| Formula | Case | Theory | Remark | Segregation energy from the ninth atomic layer to the third atomic layer (under a dimer row) (negative if favourable) [eV] | Segregation energy from the ninth atomic layer to the fourth atomic layer (under a dimer row) (negative if favourable) [eV] | Segregation energy from the ninth atomic layer to the sixth atomic layer (negative if favourable) [eV] |
|---|---|---|---|---|---|---|
| clean phosphorus-terminated silicon (001) surface, 2×1 | neutral S atom on Si's site, 2.36 nm² supercell | rev-vdW-DF2//r2SCAN+rVV10 | r2SCAN+rVV10 missed its lab check; may include the trapping of the dopant's carrier | -0.12 | -0.01 | -0.01 |